{"formula": "AgAlTe2", "sg": "I-42d", "xc": "r2SCAN with independent particles and HSE06's gap, where absorption reaches 1 per μm", "photon energy at which absorption reaches 1 per μm [eV]": 2.27}
{"formula": "CuFeO3", "sg": "R-3", "xc": "hybrid DFT (HSE06)", "remark": "without scattering by spins", "lattice thermal conductivity along a at 300 K by the Boltzmann equation in HSE06 [W/(m K)]": 14.70, "lattice thermal conductivity along b at 300 K by the Boltzmann equation in HSE06 [W/(m K)]": 14.70, "lattice thermal conductivity along c at 300 K by the Boltzmann equation in HSE06 [W/(m K)]": 15.03, "mean lattice thermal conductivity with one isotope of each element at 300 K by the Boltzmann equation in HSE06 [W/(m K)]": 14.89, "lattice thermal conductivity in its best direction at 300 K by the Boltzmann equation in HSE06 [W/(m K)]": 15.03}